{"formula": "ThCr2Si2-type PuCo₂Si₂", "xc": "r2SCAN meta-GGA", "Im ε_inter at ħω = 0.5 eV": 22, "Im ε_inter at ħω = 0.75 eV": 38, "Im ε_inter at ħω = 1 eV": 45, "Im ε_inter at ħω = 1.25 eV": 43, "Im ε_inter at ħω = 1.5 eV": 31, "Im ε_inter at ħω = 2 eV": 20}
{"formula": "TiNb3Ga2N2", "sg": "P3m1", "xc": "r2SCAN meta-GGA", "Ga 4p electron count per atom (filled states)": 2.1, "occupied Ga 4p band center relative to the Fermi level [eV]": -3.38, "N 2p electron count per atom (filled states)": 4.0, "occupied N 2p band center relative to the Fermi level [eV]": -6.11}
{"formula": "La₂Ti₃VO₁₀", "sg": "C222", "xc": "r2SCAN+U", "DOS at the Fermi level [per eV per atom]": 0.074}
{"formula": "orthorhombic CaMnO₃", "xc": "r2SCAN+U shifted to the HSE06 gap", "static refractive index n(0)": 2.60, "electronic dielectric constant": 6.77, "real refractive index (589 nm)": 2.96, "Δn(λ → ∞)": 0.019, "Δn at 589 nm": 0.028, "direct absorption edge (α = 1 μm⁻¹) [eV]": 2.57}
{"formula": "HfSiSe", "sg": "P4/nmm", "xc": "r2SCAN meta-GGA", "DOS at the Fermi level [per eV per atom]": 0.17}
{"formula": "Ti₂NbRh₂Al₅", "sg": "P4/mbm", "xc": "r2SCAN meta-GGA", "σ_abs/V for a small spherical nanoparticle in water at λ = 400–700 nm [μm²/μm³]": 14, "σ_abs/V for a small spherical nanoparticle in water at λ = 700–1350 nm [μm²/μm³]": 4.2}
{"formula": "Ra3In2O6", "sg": "I4/mmm", "xc": "r2SCAN meta-GGA", "enthalpy of formation [eV atom⁻¹]": -2.30}
{"formula": "BaTa(PO₄)₂", "sg": "C2/m", "xc": "r2SCAN meta-GGA", "V/N [Å³/atom]": 14.6}
{"formula": "K₂LiGaBi₂", "sg": "Ibam", "xc": "r2SCAN+rVV10", "K/μ": 1.71, "speed of longitudinal sound waves [km/s]": 2.73, "transverse sound velocity [km/s]": 1.57, "average sound velocity [km/s]": 1.74, "Debye temperature [K]": 164, "κ_min [W/mK]": 0.33}
{"formula": "La2Pt4Al5", "sg": "Fmmm", "xc": "r2SCAN meta-GGA", "Al 3p electron count per atom (filled states)": 2.2, "occupied Al 3p band center relative to the Fermi level [eV]": -3.56}
{"formula": "Sc₄IrZn₃", "sg": "P4/mmm", "xc": "r2SCAN meta-GGA", "Sc-3d N(EF) per eV per Sc atom": 0.86, "Ir-5d N(EF) per eV per Ir atom": 0.29, "Zn-3d N(EF) per eV per Zn atom": 0.018}
{"formula": "Sc₂Pd₂BiSb", "sg": "Pm", "case": "121Sb Mössbauer resonance", "xc": "r2SCAN meta-GGA", "mean IS (vs. InSb) [mm/s]": 2.02}